Simulation summary

Formula	System	Functional	Remark	Reaction energy from total electronic energies [eV]	Thermodynamic driving force as ΔG of reaction at 200 °C, each gas at 1 bar [eV]	Thermodynamic driving force as ΔG of reaction at 300 °C, each gas at 1 bar [eV]	Thermodynamic driving force as ΔG of reaction at 400 °C, each gas at 1 bar [eV]
reaction Ni(CH2CHCH2)Cp(g) + 4 N2H4(g) → Ni(s) + 8 HCN(g) + 9 H2(g)	-	r2SCAN+rVV10//rev-vdW-DF2	this method missed its lab check, putting depositions too far uphill	9.58	-0.80	-2.46	-4.15
the reaction ZrCp2Cl2(g) + 9/2 SiH2I2(g) → ZrSi2(s) + 2 CpH(g) + 3/2 SiI4(g) + SiCl2(g) + 2 H2(g) + 3 HI(g)	-	rev-vdW-DF2	this method missed its lab check, putting depositions too far uphill	4.83	2.33	1.85	1.38
reaction 1/2 [Cu(iPr-amd)]2(g) + 1/2 Al(C2H5)3(g) → Cu(s) + 1/2 Al(iPr-amd)(C2H5)2(g) + 1/2 HiPr-amd(g) + 1/2 C2H4(g)	HiPr-amd: N,N'-diisopropylacetamidine, iPr-amd: N,N'-diisopropylacetamidinate	r2SCAN+rVV10//rev-vdW-DF2	this method missed its lab check, putting depositions too far uphill	-1.06	-1.48	-1.57	-1.65
reaction of W(CH₃)₆ gas with 6 H₂O gas to form solid tungsten, 6 CO(g) and 15 H₂(g)	-	rev-vdW-DF2	this method missed its lab check, putting depositions too far uphill	9.27	-1.92	-3.65	-5.41
reaction Mo((CH3)3CN)2(N(CH3)2)2(g) + 8/3 SiH3Cl(g) → MoSi2(s) + 2/3 SiCl4(g) + 2 CH3C(CH2)CH3(g) + 2 CH3NCH2(g) + 6 H2(g) + N2(g)	-	RPBE//rev-vdW-DF2	this method missed its lab check, putting depositions too far uphill	1.20	-4.63	-5.67	-6.71
the reaction TiCpCl3(g) + 7/6 Si3H8(g) → TiSi2(s) + 3/2 SiCl2(g) + 5/2 C2H4(g) + 13/6 H2(g)	-	r2SCAN+rVV10//rev-vdW-DF2	this method missed its lab check, putting depositions too far uphill	2.85	0.47	-0.03	-0.53